| Formula | Theory | Remark | Adsorption energy of the last O atoms added [eV] | Mean adsorption energy of oxygen [eV] |
|---|---|---|---|---|
| oxygen on Co(0001), after 30 L of O2 at 200 K | r2SCAN (VASP) | - | -2.35 | -2.58 |
| oxygen on Ti(0001), after 4.33 L of O2 at 450 K | BEEF-vdW (VASP) | - | -5.50 | -5.66 |
| O adlayer formed by exposing a monolayer of Ru on Pt(111) to 30 langmuir of O2 at 400 K | the mean of r2SCAN and BEEF-vdW | - | -2.27 | -2.67 |
| O adlayer formed by exposing a monolayer of Rh on Pt(111) to 3 langmuir of O2 at 350 K | BEEF-vdW (VASP) | - | -1.82 | -2.09 |
| oxygen on Pt(111), after 1 L of O2 at 350 K | the mean of r2SCAN and BEEF-vdW | a saddle wasn't confirmed | -1.08 | -1.08 |
| O adlayer formed by exposing a monolayer of Pd on Pt(111) to 10 langmuir of O2 at 450 K | the mean of r2SCAN and BEEF-vdW | a saddle wasn't confirmed | -1.26 | -1.25 |
| oxygen adsorbed on Ni(111) after dosing 220 L O2 at 200 K | r2SCAN (VASP) | - | -1.40 | -2.08 |
| O adlayer formed by exposing a monolayer of Ru on Re(0001) to 14 langmuir of O2 at 200 K | r2SCAN (VASP) | - | -2.40 | -2.68 |